Computed values

Within r2SCAN, Zr₂Se₂S (space group Immm) is found to have a real part of the dielectric function at 633 nm of 3.2 and an absorptive part ε_2 of the complex permittivity for 633 nm light of 6.8.
Within r2SCAN, CaNi₂In (space group Pmma) is found to have a reflectance at 450 nm of 50 %, a reflectance at 550 nm of 57 %, a reflectance at 633 nm of 60 % and a reflectance at 650 nm of 60 %.
Within HSE06, Rb2Y2PuS6 (space group C2/m) is found to have a computed minimum direct band gap of 2.24 eV.
NiRu₂Ga₃ (space group Cmmm) was studied in r2SCAN, where its elastic constant C44 equals 100 GPa, its elastic constant C55 equals 121 GPa and its elastic constant C66 equals 94.9 GPa.
Sr₃Zn₉Al₂ (space group Immm) was studied in r2SCAN, where its unscreened Drude plasma energy equals 4.08 eV, its lowest unscreened intraband plasma energy over electric-field directions equals 3.35 eV, its lowest plasmon energy equals 11.53 eV, its −ε_1/ε_2 at 633 nm equals 0.53, its absorptance averaged over the solar spectrum in the opaque limit equals 31 % and its daylight transmission at 10 nm thickness equals 21 %.
Within r2SCAN, lanthanum tungsten nitride (LaWN₃) (space group Ama2) is found to have a conduction-band density-of-states effective mass of 0.53 m₀, a N_C (300 K) of 9.6e+18 cm⁻³, a ΔE to next CB of 1.25 eV, a hole mass of 1.2 m₀, a m_h* (DOS) of 4.6 m₀ and an effective valence band density of states (300 K) of 2.5e+20 cm⁻³.
NbMo₂ (space group Fmmm) was studied in r2SCAN, where its formation energy per atom equals -0.1 eV atom⁻¹.
Sc₈CoAg₂ (space group Cm) was studied in r2SCAN, where its D(E_F) equals 0.71 per eV per atom.
Within r2SCAN+U+rVV10, MgMnI₄ (space group R-3m) is found to have an effective valence band density of states (300 K) of 1.3e+20 cm⁻³, an energy offset ΔE to the next same-spin valence band of 0.00 eV and an energy spacing ΔE between the α- and β-spin valence-band tops of 0.43 eV.
Within r2SCAN, 8H perovskite NaBa₄Ru₃O₁₂ is found to have a modulus of rigidity (G) of 53.1 GPa, a Young's modulus of 136 GPa, a Poisson's ratio ν of 0.28, a ρ_calc of 6.31 g/cc, a K of 102 GPa and a universal anisotropy of 0.12.
FrSr₂Ta₃O₁₀ (space group P4/mmm) was studied in r2SCAN, where its electron band mass equals 0.45 m₀.
TaRuPd₂ (space group P4/mmm) was studied in r2SCAN, where its bulk elastic modulus equals 253 GPa.
BaSrAmHfO6 (space group P-1) was studied in r2SCAN, where its mean Bader basin volume V_Bader of Ba equals 22.5 Å^3, its mean Bader basin volume V_Bader of Sr equals 17.4 Å^3, its mean Bader basin volume V_Bader of Am equals 15.4 Å^3, its mean Bader basin volume V_Bader of Hf equals 9.9 Å^3 and its mean Bader basin volume V_Bader of O equals 14.4 Å^3.
BiCdO₂At (space group P2₁/m) was studied in r2SCAN+rVV10, where its electron effective mass perpendicular to the bc plane equals 0.28 m₀, its electron effective mass along [001] equals 0.49 m₀ and its electron effective mass along the b axis equals 1.1 m₀.
Sr3Ni2Ge4 (space group C2/m) was studied in r2SCAN, where its free-carrier plasma frequency equals 3.59 eV, its root-mean-square Fermi velocity equals 5.61 ×10⁵ m/s, its bulk resistivity × electron mean free path equals 23.3 ×10⁻¹⁶ Ω m², its ħω_p,min equals 0.97 eV, its ħω_p (max) equals 4.93 eV and its ρ_0λ along the best axis equals 12.7 ×10⁻¹⁶ Ω m².
Ni5SiTe2 (space group I4/mmm) was studied in r2SCAN+rVV10, where its real part of the dielectric function at 633 nm equals -6.4 and its absorptive part ε_2 of the complex permittivity for 633 nm light equals 25.
Fe3Ni2Rh (space group Cmmm) was studied in r2SCAN, where its Fe 3d electron count per atom (filled states) equals 6.6, its normalized first moment of the occupied Fe 3d projected density of states about E_F equals -3.14 eV, its Ni 3d electron count per atom (filled states) equals 8.8, its normalized first moment of the occupied Ni 3d projected density of states about E_F equals -2.37 eV, its Rh 4d electron count per atom (filled states) equals 8.4 and its normalized first moment of the occupied Rh 4d projected density of states about E_F equals -2.84 eV.
Within r2SCAN+rVV10 shifted to the HSE06 gap, C₂₈H₂₆N₄S₄ (space group P-1) is found to have an energy at which direct absorption first reaches 10 per micrometre of 1.21 eV and a photovoltaic efficiency limit of a 0.5 μm film from direct optical transitions of 28.3 %.
Be₂CoF₆ (space group C2/c) was studied in r2SCAN+U, where its energy above the convex hull equals 26 meV/atom and its ρ_calc equals 3.14 g/cc.
Within r2SCAN, BaSrAl2Ge2 (space group P-3m1) is found to have an average Bader charge of Ba of 1.12 e, an average Bader charge of Sr of 1.35 e, an average Bader charge of Al of 1.07 e and an average Bader charge of Ge of -2.30 e.
Within r2SCAN+rVV10, Sr3AsN (space group Pm-3m) is found to have a bulk elastic modulus of 54 GPa.
CaLa₂PtAl₃Ge₂ (space group Amm2) was studied in r2SCAN, where its free-carrier plasma frequency equals 2.57 eV, its root-mean-square Fermi velocity equals 3.45 ×10⁵ m/s, its bulk resistivity × electron mean free path equals 28.1 ×10⁻¹⁶ Ω m², its ħω_p,min equals 2.37 eV, its ħω_p (max) equals 2.83 eV and its ρ_0λ along the best axis equals 24.5 ×10⁻¹⁶ Ω m².
Within r2SCAN+rVV10, C₇H₁₂INO (space group P-1) is found to have an energy above the convex hull of 152 meV/atom, a cohesive energy of 4.36 eV atom⁻¹, a ρ_calc of 2.08 g/cc and a spin-orbit-corrected formation energy per atom of -0.217 eV atom⁻¹.
Within r2SCAN+rVV10, La₄SiAs₂ (space group I-42d) is found to have a normalized first moment of the occupied As 4s projected density of states about E_F of -10.58 eV, an As 4p electron count per atom (filled states) of 3.7 and a normalized first moment of the occupied As 4p projected density of states about E_F of -2.72 eV.